Calculated properties

crystal	case	theory	remark	lower limit of the log10 uptake rate ratio (bare Si/SiO$_2$) at 600 °C	upper limit of the log10 uptake rate ratio, bare Si vs. SiO$_2$, at 600 °C
bare (100)-oriented Si substrate with p(2×2)-ordered buckled dimers vs. an a-SiO$_2$ substrate with 4.1 surface OH groups/nm²	initial uptake of SiH4 with no inhibitor, precursor pressure at the surface 10 Pa	transition-state theory on optB88-vdW//r²SCAN+rVV10 (no better than guessing on published processes)	r2SCAN+rVV10 missed its lab check on sticking probabilities; first steps on ideal surfaces, not a film's selectivity; one patch of a glass that a learned potential made; the limits are for a further step that takes 1 s or no time; the slab has a lower form; this approach missed its lab check on selectivity	5.7	6.8